Computed values

- YLuAl2O6 (I-42m, No. 121): DFT-r2SCAN (remark: without LO-TO splitting) highest-frequency Γ mode without LO–TO splitting 810 cm⁻¹
- Pb2ZrTaO6 (P4/mmm, No. 123), -2.25% biaxial strain in the (001) plane, other dimensions held: DFT-r2SCAN average nearest-neighbour interatomic distance 2.166 Å, distance from oxygen to the closest atom in its first coordination shell 1.961 Å, distance from O to its farthest first-shell neighbor 2.062 Å
- In3AlP4 (I212121): GFN1-xTB (tight binding) volume per atom 25 Å3/atom
- Zr7P4O8 (P-1, No. 2), +1.5% uniaxial strain along [010]: mBJ calculated E_g 1.1 eV